At the MACE-MPA-0 (machine-learned potential) level, BaSrCa2Sb2O in Imm2 shows a formation energy of -1.62 eV per atom.

At the DFT-r2SCAN level, a neutral Pd vacancy in CaMg11Pd in C2/m (relative to the pure elements, supercell of 52 atoms) shows a formation energy E_f of 2.46 eV.

At the HISS level, a (100) film of Mg2ScSn3 (about 9 Å thick ({110} on the underlying tetragonal axes), with Cd for the outermost Mg) shows a workfunction of 4.16 eV.

At the DFT-PBEsol level, a LaCrS3(010) slab in Pnma (3.8 Å thick film) (remark: doubtful) shows a workfunction of 4.81 eV.